Simulation summary

Q: What does r2SCAN+rVV10 give for O₅Pb₂Te in #15?
A: The crystal density is 8.87 g/cm3, the decomposition energy (negative if stable) is -31 meV per atom and the energy of cohesion is 4.19 eV per atom.
Experiment gives it a density of 8.806 g/cm³ (ottoite, calculated from X-ray cell).